Simulation summary

formula	space group	system	method	maximum distance from La to its first-shell neighbors [Å]	volumetric change [%]
orthorhombic LaGaAsBi	C2221, No. 20	under 0.5 GPa pressure	r2SCAN	3.499	-0.765